Computed values

| Formula | Space group | Theory | Density of states within about 0.2 eV of the Fermi level [states/eV per atom] | Spin polarisation near the Fermi level [%] | Largest spin moment on one atom [μB] |
|---|---|---|---|---|---|
| Cr3Fe3GeAs2 | P-62m, hexagonal | DFT-PBEsol | 0.873 | 31.93 | 1.928 |